ZrPt2Se5Te [Cm] by HSE06+D3(BJ) (remark: doubtful) → average electron effective mass 1.20 m_0
monoclinic MgCd₂BeSe₄ [Pm, #6] by LDA → average electron effective mass 0.11 m_0
trigonal SrHfP₂O₈ [P3̄, #147] by HISS+SOC → average electron effective mass 0.70 m_0
orthorhombic BaZn₂O₃ [Immm, #71] by WC → average electron effective mass 0.29 m_0
tetragonal CsLi₂TeCl [I4mm, #107] by r²SCAN → average electron effective mass 0.45 m_0
tetragonal Ba₂LuO₃Br [P4/nmm, #129] by r²SCAN+D3(BJ) → average electron effective mass 0.64 m_0
trigonal ordered AlAs₀.₅Sb₀.₅ [P3m1, #156] by GGA-PBEsol → average electron effective mass 0.10 m_0
monoclinic Al₂TeS₂ [Cc, #9] by GGA-PBEsol → average electron effective mass 0.40 m_0